Compound; System; Functional; Remark; Infrared intensity (per cell, field normal to the surface) [km/mol]
(101)-oriented alpha-cristobalite SiO2 with 4.9 Q3 Si-OH surface sites per nm²; band of the symmetric C-H stretch of CH3 bonded to C (2 modes per cell) at the reacting site after the step O-H* + Ru(EtCp)(dmpd) → O-Ru(dmpd)* + EtCpH (dmpd = 2,4-dimethylpentadienyl), cell area 1.6 nm²; r2SCAN+rVV10; "not checked against measurements; the product may have lower forms"; 11